DFT results

Calculations on germanium on the silicon site (next to 2 Hf, 2 Mo and 2 Pt) in HfMoPt4Si6 in Pm (1 in 12) with DFT (r2SCAN) yield a DOS within ~0.4 eV of E_F of 0.266 states/eV per atom.
With r2SCAN+D3(BJ)-ATM, we obtain for Al substituting for In in Ca2OsInO6 in P21/c (1 in 4) (remark: not the ground state) a total magnetic moment per cell of 12 μ_B and a maximum spin magnetic moment on a single atom of 1.601 μ_B.
Calculations on the (010) surface of MnFe4PtNi2 in Cm (6.8 Å film) with DFT (r2SCAN) yield a DOS within ~0.2 eV of E_F of 0.688 states/eV per atom, a spin polarization around the Fermi energy of -60.53 % and a maximum spin magnetic moment on a single atom of 4.165 μ_B.
With DFT (PBEsol), we obtain for NiSn6Bi in C2/m a DOS within ~0.4 eV of E_F of 0.468 states/eV per atom, a polycrystalline shear modulus in the Voigt-Reuss-Hill approximation of 10.77 GPa, a Hill-averaged Young's modulus of 30.18 GPa, a Poisson's ratio from the Hill-averaged bulk and shear moduli of 0.401, a polycrystalline longitudinal sound velocity of 3.010 km/s and a transverse elastic wave velocity in the polycrystal of 1.222 km/s.
Calculations on HfPdTe4 in P-3m1 with DFT-LDA (remark: doubtful) yield a DOS within ~0.4 eV of E_F of 0.431 states/eV per atom.
Calculations on Tl4ZrTe4(110) in C2/m (4.0 Å film) with DFT-LDA yield a conduction band minimum below the vacuum level of 4.13 eV.
With r2SCAN0, we obtain for a neutral oxygen vacancy (site 3 of 3) in CaSe2O5 in C2/c (32-atom cell) a calculated largest eigenvalue gap in the neighborhood of the Fermi level of 4.237 eV and a calculated occupied-unoccupied gap of 4.237 eV.
Calculations on Ta substituting for V in VAgGa in P4/nmm (1 in 8) with DFT (r2SCAN) yield a length of lattice vector a of 3.150 Å, a cell length c of 9.321 Å, an average bond length at the dopant site (9 nearest neighbors) of 2.675 Å and an atomic volume change ΔΩ/Ω_0 of 1.798 %.
Calculations on BaIn6Al2 in P4/mmm with hybrid DFT (HSE06) yield an E_f of -0.12 eV per atom.
Calculations on neutral antisite niobium on the lithium sublattice (site 1 of 3) in Li5NbO5 in C2/c (44-atom cell) with hybrid DFT (HSE06) yield a calculated largest eigenvalue gap in the neighborhood of the Fermi level of 2.590 eV, a calculated occupied-unoccupied gap of 1.364 eV, a total magnetic moment per cell of 2 μ_B and a maximum spin magnetic moment on a single atom of 0.816 μ_B.
Calculations on MgYTl in P-62m with SevenNet-0 (machine-learned potential) yield an E_f of -0.35 eV per atom.
With DFT (PBEsol), we obtain for the (100) surface of In4GaAs5 in I-4 (9.5 Å film) an ionization potential of 4.70 eV.